Formula  Symmetry  System  lab value  Functional  Remark  Result
1T-HfSe2  P-3m1  sheet, 2 layers  -  PBE+D3(BJ)  -  cleavage energy 0.46 J/m2
Zr2Sn2S5Se3  No. 8  -  -  DFT (r2SCAN)  -  unit-cell parameter a 12.99 Å; lattice parameter b 7.573 Å; c 7.402 Å
(110)-oriented RuNiAl2 surface  No. 123  4.2 Å film  -  DFT (LDA)  -  work function 4.87 eV
InGa3O6  No. 146  neutral In self-interstitial, 40-atom cell, from the pure elements  -  DFT (PBEsol)  -  E_f 6.54 eV
chalcopyrite CuGaSe2  I-42d  (110) surface, 8.0 Å film  -  DFT (LDA)  -  valence band maximum below the vacuum level 5.46 eV
HfZrCN  No. 160  W on the Zr site, 1 in 7  -  vdW-DF-cx  -  density of states N(E) averaged over approximately EF ± 0.4 eV 0.238 states/eV per atom
CuO  P42/mmc  (101) surface, 5.1 Å film  -  DFT (r2SCAN)  -  surface energy σ 0.66 J/m2
HfZrSi2O8  No. 119  Al on the Si site (site 2 of 2), 1 in 6  -  AM05  doubtful: it includes the strain energy of another functional's geometry  ΔE_sub 2.82 eV
L12 Fe3Ni  No. 221  -  -  PET-OMat-S (machine-learned potential)  -  atomic volume 10.4 Å³/atom
Nb4Sn4S11ClSe4  P3m1  -  -  DFT (LDA)  doubtful  density of states N(E) averaged over approximately EF ± 0.4 eV 0.369 states/eV per atom
tetragonal WSi2  I4/mmm  under -0.5% of biaxial strain in the (001) plane  -  DFT (LDA)  -  density of states N(E) averaged over approximately EF ± 0.4 eV 0.133 states/eV per atom
CdHgTe2  No. 115  -  -  DFT (PBEsol)  -  ΔH_mix relative to HgTe (F-43m) and CdTe (F-43m) 4.658 meV per atom
(11-20)-oriented wurtzite CdSe surface  No. 186  4.3 Å film  CdSe (hexagonal, P63mc): electron affinity = 4.95 eV  DFT (PBE)  -  EA 3.70 eV
WRuO4  No. 65  -  -  DFT (PBE)  -  formation enthalpy -1.52 eV atom⁻¹
HfZrTiN3  No. 156  Sc on the Zr site, 25% Sc  -  r2SCAN+D3(BJ)-ATM  -  density of states N(E) averaged over approximately EF ± 0.4 eV 0.328 states/eV per atom
(010)-oriented TaNbP2 surface  No. 25  5.0 Å film  -  DFT (r2SCAN)  -  mean nearest-neighbour distance 2.445 Å; film thickness measured between the outermost atomic centers 3.383 Å; minimum atomic pair distance r_min 2.355 Å
(11-20)-oriented wurtzite SiGe surface  -  3.9 Å film, hydrogen-capped  -  DFT (LDA)  doubtful: it includes the strain energy of another functional's geometry  surface energy referenced to the bulk and molecular H2 0.092 J/m2
Zr2Ti2NbN5  No. 12  -  -  PET-MAD-S 1.6 (machine-learned potential)  without LO-TO splitting  highest-frequency Γ mode without LO–TO splitting 550 1/cm
SnPtS2Se2  No. 10  2D form, 1 layer  -  HSE06@PBE  -  computed direct gap Eg,dir 2.259 eV
La2AgCuSi2  P-6m2  (11-20) surface, 4.2 Å film  -  DFT (PBEsol)  -  valence band maximum below the vacuum level 3.53 eV
ZnBi2O6  No. 136  -  -  DFT (PBE)  -  atomic volume 13.5 Å³/atom
SnO  No. 31  -  SnO (P4/nmm): band gap = 0.7 eV  HSE06@PBE  -  computed Eg 2.04 eV
zinc-blende ZnS  F-43m  (110) surface, 11.4 Å film  bulk ZnS (zincblende, F-43m): band gap = 3.66 eV (300 K, direct)  PBE0@PBE  -  computed Eg 4.28 eV
(11-20)-oriented 3R-LaCuO2 surface  -  5.8 Å film  -  DFT (r2SCAN)  -  surface energy σ 0.88 J/m2